formula  symmetry  functional  mean distance from As to its 4 nearest neighbours [Å]  mean distance from P to its 4 nearest neighbours [Å]
Al3Ga3AsP5  Cm  PBEsol  2.426  2.368